Computed values

When the hydrogen-fluorine pair (H_i–F_O) in cubic Sc2O3 (charge 0, atom: Sc with 1 H at 1.97 Å, 5 O at 2.05 to 2.20 Å and 1 F at 2.47 Å, 2.0 Å from the defect) is calculated with HSE06 ΔSCF on r²SCAN geometries (remark: such values missed their lab check, which had only other elements), the core-level Sc 2p binding-energy shift (relative to the same site in the perfect crystal) is -0.33 eV and the core-level Sc 2p binding-energy shift (relative to the mean over Sc's sites in the perfect crystal) is -0.36 eV.